LDA run on Ga4TeS3 (space group P3m1), As substituting for Te, 1 in 4 finished: calculated E_LUMO − E_HOMO = 0.000 eV
HSE06 run on CuInTe2 (copper indium ditelluride) (space group I-42d), substitutional Zr impurity at the In site, 1 out of 10 finished: calculated E_LUMO − E_HOMO = 0.695 eV, total magnetization of the cell = 1 μ_B
PBEsol run on RbMo3S3 (space group P63/m), Cs substituting for Rb, 1 in 4 finished: calculated E_LUMO − E_HOMO = 0.000 eV
vdW-DF2 run on Cd2Hg2Se3Te (space group R3m) finished: calculated E_LUMO − E_HOMO = 0.000 eV
HISS run on AgCu2BiF8 (space group I422) finished: calculated E_LUMO − E_HOMO = 4.745 eV, largest local magnetic moment (spin contribution) = 0.845 μ_B
r2SCAN+rVV10 run on titanite-type CaGe2O5 (space group C2/c), substitutional vanadium impurity at the Ge site (6-fold site), 1 out of 8 finished: calculated E_LUMO − E_HOMO = 1.252 eV
r2SCAN run on AgAlO2 (silver aluminium oxide) (space group P6_3/mmc), substitutional Ni impurity at the Ag site, 1 out of 8 finished: calculated E_LUMO − E_HOMO = 0.125 eV
PBE0-1/3 run on rock-salt zinc monoxide, substitutional Na impurity at the Zn site, 1 out of 27 finished: calculated E_LUMO − E_HOMO = 0.000 eV, largest local magnetic moment (spin contribution) = 0.119 μ_B
HSE06 run on Ta3Nb3AsP5 (space group P1), neutral Ta vacancy (next to 4 As and 2 P), cell size N_atoms = 48 finished: calculated E_LUMO − E_HOMO = 0.000 eV
GW (G0W0@r2SCAN) run on ZrTi2O6 (space group C2), neutral O vacancy (site 2 of 3), cell size N_atoms = 36 finished: calculated E_LUMO − E_HOMO = 3.625 eV
HSE06 run on HfTi2Te6, substitutional vanadium impurity at the Ti site in a sheet, 1 out of 8 (remark: doubtful: the moment doesn't fit the electron count, so bands are partly filled on this k-mesh) finished: calculated E_LUMO − E_HOMO = 0.000 eV, total magnetization of the cell = 2.807 μ_B, largest local magnetic moment (spin contribution) = 2.571 μ_B
TASK run on Bi4Si3O12 (bismuth orthosilicate) (space group I-43d), substitutional Au impurity at the Bi site, 1 out of 8 finished: calculated E_LUMO − E_HOMO = 2.080 eV
HSE06 run on CsKCd2Sb2 (space group P-3m1), neutral Sb-on-Cd antisite defect, cell size N_atoms = 24 finished: calculated E_LUMO − E_HOMO = 0.000 eV
HSE06 run on monoclinic lanthanum orthotantalate, substitutional Eu impurity at the La site, 1 out of 4 finished: calculated E_LUMO − E_HOMO = 3.424 eV, total magnetization of the cell = 6 μ_B, largest local magnetic moment (spin contribution) = 5.883 μ_B
GAM run on Rb5Co2O4 (space group P-1), substitutional Ir impurity at the Co site (3-fold site), 1 out of 8 finished: calculated E_LUMO − E_HOMO = 0.025 eV
vdW-DF3-opt1 run on NiSe2, neutral Ni-on-Se antisite in a sheet, 36-atom cell finished: calculated E_LUMO − E_HOMO = 0.125 eV